r²SCAN+rVV10 gives a short-circuited Pt(111)/wurtzite Al0.67Sc0.33N(0001)/Pt(111) capacitor (8 cation planes thick, ordered alloy with zigzag chains of the rarer cation, fcc Pt strained to fit the film, abrupt single-domain model, polarized from bottom to top, with one N vacancy in the layer of cation plane 5 from the bottom, one per 55 Å², neutral cell) (remark: not checked against measurements) a relaxed vacancy–Sc nearest-neighbor distance of 2.10 Å, a relaxed vacancy–N nearest-neighbor distance of 2.93 Å and a relaxed vacancy–Al nearest-neighbor distance of 1.90 Å.